Simulation summary

## orthorhombic TaGaO4 (space group Cmmm)
DFT (LDA) results
ΔEf: -2.84 eV/atom

## orthorhombic RhNiMg4 (space group Cmmm), -1% (010) biaxial strain
DFT-r2SCAN results
softest optical mode frequency at q = 0 (negative if unstable): 138.0 cm^-1